Calculated properties

Compound & Symmetry & Case & Theory & Surface energy [J/m^2] \\
\hline
(100)-oriented TiNiGe2 surface & No. 31 & 7.7 Å thin film & PBEsol & 1.30 \\